Compound  Case  Method  Shortest F-Cu distance from the solute [Å]  net atomic charge of the F solute (Bader) [e]  Volume of the Voronoi polyhedron around the F solute [Å³]
F at the Cu Σ11 (332) symmetric tilt GB with [1-10] tilt axis (fcc)  site of lowest segregation energy, one solute atom per 1.20 nm²  DFT-r2SCAN  2.12  -0.76  12.7